Calculations on Sr<sub>3</sub>Zn<sub>7</sub>Ga<sub>4</sub> [C2/m, no. 12] with r2SCAN yield an interband ε2 (0.5 eV) of 53, an interband ε2 (0.75 eV) of 53, an interband ε2 (1 eV) of 48, an interband ε2 (1.25 eV) of 43, an interband ε2 (1.5 eV) of 34 and an interband ε2 (2 eV) of 22. With r2SCAN, we obtain for Zr2AgAl2 [P4/mbm] an interband ε2 (0.5 eV) of 47, an interband ε2 (0.75 eV) of 33, an interband ε2 (1 eV) of 22, an interband ε2 (1.25 eV) of 26, an interband ε2 (1.5 eV) of 28 and an interband ε2 (2 eV) of 23. Calculations on LaFeB [P4/nmm, no. 129] with r2SCAN+rVV10 yield an interband ε2 (0.5 eV) of 70, an interband ε2 (0.75 eV) of 54, an interband ε2 (1 eV) of 35, an interband ε2 (1.25 eV) of 30, an interband ε2 (1.5 eV) of 22 and an interband ε2 (2 eV) of 16. With r2SCAN, we obtain for CaNi<sub>2</sub>Cu [R3m, no. 160] an interband ε2 (0.5 eV) of 24, an interband ε2 (0.75 eV) of 18, an interband ε2 (1 eV) of 15, an interband ε2 (1.25 eV) of 16, an interband ε2 (1.5 eV) of 23 and an interband ε2 (2 eV) of 15. Calculations on Sc2PtSi2 [P4/mbm] with r2SCAN yield an interband ε2 (0.5 eV) of 34, an interband ε2 (0.75 eV) of 20, an interband ε2 (1 eV) of 14, an interband ε2 (1.25 eV) of 15, an interband ε2 (1.5 eV) of 15 and an interband ε2 (2 eV) of 17. With r2SCAN, we obtain for La<sub>2</sub>Ir<sub>5</sub>Ga<sub>2</sub> [R-3m, no. 166] an interband ε2 (0.5 eV) of 101, an interband ε2 (0.75 eV) of 68, an interband ε2 (1 eV) of 51, an interband ε2 (1.25 eV) of 48, an interband ε2 (1.5 eV) of 39 and an interband ε2 (2 eV) of 22. With r2SCAN, we obtain for Ba<sub>3</sub>Ag<sub>2</sub>Sn<sub>2</sub> [C2/m, no. 12] an interband ε2 (0.5 eV) of 17, an interband ε2 (0.75 eV) of 14, an interband ε2 (1 eV) of 15, an interband ε2 (1.25 eV) of 15, an interband ε2 (1.5 eV) of 14 and an interband ε2 (2 eV) of 15. Calculations on Sr2La4Sb3O2 [I4/mmm] with r2SCAN+rVV10 yield an interband ε2 (0.5 eV) of 17, an interband ε2 (0.75 eV) of 19, an interband ε2 (1 eV) of 5.2, an interband ε2 (1.25 eV) of 7.9, an interband ε2 (1.5 eV) of 6.6 and an interband ε2 (2 eV) of 3.6.